Computed values

We ran DFT (r2SCAN) on Si5GeN8 (Cc) (-2.4% uniaxial strain along [100], other dimensions held) and found that its mean distance to the nearest neighbour is 1.723 Å, its shortest distance from N to its first shell of neighbours is 1.708 Å and its longest distance from N to its first shell of neighbours is 1.832 Å.
We ran r2SCAN+D3(BJ) on ordered NbWS$_{2.5}$Te$_{0.5}$Se (No. 6) ([010]–[100] shear strain: +1.12%) and found that its mean distance to the nearest neighbour is 2.473 Å, its shortest distance from S to its first shell of neighbours is 2.412 Å and its longest distance from S to its first shell of neighbours is 2.448 Å.
We ran DFT (r2SCAN) on alpha-WB (No. 141) (-4.5% [001] uniaxial strain, lateral dimensions fixed) and found that its mean distance to the nearest neighbour is 2.085 Å, its shortest distance from B to its first shell of neighbours is 1.874 Å and its longest distance from B to its first shell of neighbours is 1.874 Å.
When LuOBr (P4/nmm) (on the lattice of NdOBr) is calculated with DFT-PBEsol, the mean distance to the nearest neighbour is 2.545 Å and the mean distance from the Lu site to its 4 nearest neighbours is 2.208 Å.